First-principles data

Task: estimate the r2SCAN result for the (100) surface of Zr4MoGe3 in I4/mcm.
Answer: surface formation energy 2.0 J/m^2

Q: What does r2SCAN give for the (01-12) face of Ta2V4O9 in P-3c1?
A: The r2SCAN-calculated energy of nondissociative adsorption of H2 is -0.37 eV.